DFT results

formula  symmetry  system  theory  result
tantalum gallium silicide Ta<sub>4</sub>GaSi  P4/mcc  (101)-oriented surface  r²SCAN  work function 3.99 eV
Cu<sub>2</sub>HgSiSeS<sub>3</sub>  Pmn2<sub>1</sub>  -  r2SCAN+rVV10  net magnetic moment 0.00 μB/atom